{"formula": "C₈H₇BrO₄", "sg": "#14", "xc": "r²SCAN+rVV10", "formation energy [eV per atom]": -0.36}
{"formula": "LiCeGe₂ (lithium cerium germanide)", "sg": "#62", "xc": "DFT-r2SCAN", "formation energy [eV per atom]": -0.73}
{"formula": "Sr2Zn3Al", "sg": "Cm", "xc": "DFT-r2SCAN", "formation energy [eV per atom]": -0.26}
{"formula": "Cu₆IrO₈Br", "sg": "#225", "xc": "DFT-r2SCAN", "formation energy [eV per atom]": -0.77}
{"formula": "K₂NpPuO₆ (potassium neptunium plutonium oxide)", "sg": "#225", "xc": "DFT-r2SCAN", "formation energy [eV per atom]": -2.93}
{"formula": "Co₃O₂F₄", "sg": "#2", "xc": "r²SCAN+U", "formation energy [eV per atom]": -1.82}
{"formula": "intermetallic CaPdCu₄", "sg": "#187", "xc": "DFT-r2SCAN", "formation energy [eV per atom]": -0.25}
{"formula": "Rb2K3InI6", "sg": "C2/m", "xc": "r²SCAN+rVV10", "formation energy [eV per atom]": -1.49}
{"formula": "KCuZrTeSe₂", "sg": "#63", "xc": "r²SCAN+rVV10", "formation energy [eV per atom]": -1.18}
{"formula": "Cu3PtO6", "sg": "R3", "xc": "DFT-r2SCAN", "formation energy [eV per atom]": -0.60}
{"formula": "CmCH", "sg": "#12", "xc": "DFT-r2SCAN", "formation energy [eV per atom]": -0.47}
{"formula": "intermetallic Ca₄MgRh", "sg": "#15", "xc": "DFT-r2SCAN", "formation energy [eV per atom]": -0.21}